DFT results

## anatase (TiO₂), 7.5 GPa
PBE results
hole mass (harmonic mean over directions): 1.448 m_e
lab value: TiO2 (anatase, I41/amd) at ambient pressure: hole mass 0.8 m_e